Boltzmann equation in the hybrid HSE06 run on Li2Ga7 (R3m), temperature: 300 finished: HSE06 mean relative line width of the phonon modes at 300 K from the Peierls-Boltzmann equation = 5.33 %, ratio of coherences' conductivity κC to total lattice thermal conductivity at 300 K (Boltzmann equation, HSE06) = 19.36 %
Boltzmann equation in the hybrid HSE06 run on Sc₂GeSe (I4₁/amd), temperature: 300, grain: 20 finished: HSE06 mean relative line width of the phonon modes at 300 K from the Peierls-Boltzmann equation = 0.56 %, ratio of coherences' conductivity κC to total lattice thermal conductivity at 300 K (Boltzmann equation, HSE06) = 2.35 %
Boltzmann equation in the hybrid HSE06 run on MgNi₄O₈ (magnesium nickel oxide) (R3̄m), temperature: 300 finished: HSE06 mean relative line width of the phonon modes at 300 K from the Peierls-Boltzmann equation = 0.71 %, ratio of coherences' conductivity κC to total lattice thermal conductivity at 300 K (Boltzmann equation, HSE06) = 1.11 %
Boltzmann equation in the hybrid HSE06 run on HfVO₄ (hafnium vanadium oxide) (P2/c), temperature: 300 finished: HSE06 mean relative line width of the phonon modes at 300 K from the Peierls-Boltzmann equation = 1.97 %, ratio of coherences' conductivity κC to total lattice thermal conductivity at 300 K (Boltzmann equation, HSE06) = 5.53 %
Boltzmann equation in the hybrid HSE06 run on In₂Te (indium telluride) (P3̄m1) finished: HSE06 mean relative line width of the phonon modes at 300 K from the Peierls-Boltzmann equation = 9.05 %
Boltzmann equation in the hybrid HSE06 run on Hg₂SnSiAs₄ (I4̄), temperature: 300 finished: HSE06 mean relative line width of the phonon modes at 300 K from the Peierls-Boltzmann equation = 2.32 %, ratio of coherences' conductivity κC to total lattice thermal conductivity at 300 K (Boltzmann equation, HSE06) = 4.62 %
Boltzmann equation in the hybrid HSE06 run on Ni3(AsO4)2 (Cmce), temperature: 300 finished: HSE06 mean relative line width of the phonon modes at 300 K from the Peierls-Boltzmann equation = 1.40 %, ratio of coherences' conductivity κC to total lattice thermal conductivity at 300 K (Boltzmann equation, HSE06) = 3.00 %
Boltzmann equation in the hybrid HSE06 run on Tl₂Hg₅Te₈ (thallium mercury telluride) (I4̄m2), temperature: 300 finished: HSE06 mean relative line width of the phonon modes at 300 K from the Peierls-Boltzmann equation = 5.42 %, ratio of coherences' conductivity κC to total lattice thermal conductivity at 300 K (Boltzmann equation, HSE06) = 12.30 %
Boltzmann equation in the hybrid HSE06 run on Ba3NF3 (P21/m) finished: HSE06 mean relative line width of the phonon modes at 300 K from the Peierls-Boltzmann equation = 9.90 %
Boltzmann equation in the hybrid HSE06 run on Nd₄Cu₂O₇ (neodymium copper oxide) (C2/m), temperature: 300 finished: HSE06 mean relative line width of the phonon modes at 300 K from the Peierls-Boltzmann equation = 9.70 %
Boltzmann equation in the hybrid HSE06 run on tetragonal spinel cupric chromite, temperature: 300 finished: HSE06 mean relative line width of the phonon modes at 300 K from the Peierls-Boltzmann equation = 2.20 %, ratio of coherences' conductivity κC to total lattice thermal conductivity at 300 K (Boltzmann equation, HSE06) = 7.00 %
Boltzmann equation in the hybrid HSE06 run on Tl₂SnO₃ (thallium tin oxide) (Pnma), temperature: 300 finished: HSE06 mean relative line width of the phonon modes at 300 K from the Peierls-Boltzmann equation = 9.48 %
Boltzmann equation in the hybrid HSE06 run on Mg₂CoTa₂O₈ (magnesium cobalt tantalum oxide) (C2/c), temperature: 300 finished: HSE06 mean relative line width of the phonon modes at 300 K from the Peierls-Boltzmann equation = 1.90 %, ratio of coherences' conductivity κC to total lattice thermal conductivity at 300 K (Boltzmann equation, HSE06) = 12.94 %
Boltzmann equation in the hybrid HSE06 run on hübnerite (manganese tungsten oxide), temperature: 300 finished: HSE06 mean relative line width of the phonon modes at 300 K from the Peierls-Boltzmann equation = 2.21 %, ratio of coherences' conductivity κC to total lattice thermal conductivity at 300 K (Boltzmann equation, HSE06) = 7.03 %
Boltzmann equation in the hybrid HSE06 run on Li₃NiFe₄O₈ (lithium nickel iron oxide) (P4̄m2), temperature: 300 finished: HSE06 mean relative line width of the phonon modes at 300 K from the Peierls-Boltzmann equation = 3.53 %
Boltzmann equation in the hybrid HSE06 run on Ca4Al6O12Te (I-43m) finished: HSE06 mean relative line width of the phonon modes at 300 K from the Peierls-Boltzmann equation = 2.44 %